Simulation summary

crystal & symmetry & case & method & remark & shortest Cu–O separation, defect charge +3 [Å] & shortest Cu–O separation, defect charge +2 [Å] & shortest Cu–O separation, defect charge +1 [Å] & shortest Cu–O separation, defect charge -1 [Å] & shortest Cu–O separation, defect charge -3 [Å] & shortest Cu–O separation, defect charge -5 [Å] \\
\hline
orthorhombic PbZrO3 & Pbam & interstitial Cu atom (Cu(i)) & DD-RSH-CAM & this charge state isn't settled & 1.83 & 1.93 & 1.96 & 2.12 & 2.06 & 2.10 \\